DFT results

When erbium on the germanium site in zincblende GeSi is calculated with DD-RSH-CAM (remark: this method missed its lab check), the highest stable charge is 1 e and the lowest stable charge is -1 e.
We ran DD-RSH-CAM on a Rh atom occupying an Al lattice site (Rh_{Al}) in zinc blende aluminum arsenide [F-43m, #216] and found that its highest stable charge is 1 e.
We ran DD-RSH-CAM on Ni on Sr's site in cubic SrTiO3 [Pm-3m] (remark: this method missed its lab check) and found that its highest stable charge is 2 e.
When a Ge atom occupying a Mg lattice site (Ge_{Mg}) in cubic magnesium oxide [Fm-3m, #225] is calculated with hybrid DFT (HSE06) (remark: a further charge may be stable), the highest stable charge is 2 e and the lowest stable charge is 0.00 e.